1. cubic Ba2LaSbO6 in Fm-3m: DFT-r2SCAN energy of formation -2.85 eV/atom
2. triclinic Cr2O4(IO3) in P1: r²SCAN+rVV10 energy of formation -1.42 eV/atom
3. SmCd2Ga2 in I4/mmm: DFT-r2SCAN density 8.00 g/cm³, energy above competing phases 17 meV/atom, states at Fermi level 0.22 per eV per atom
4. RaAg2Cu2(CN)6 in Immm: DFT-r2SCAN density 3.49 g/cm³, cohesive energy 5.14 eV/atom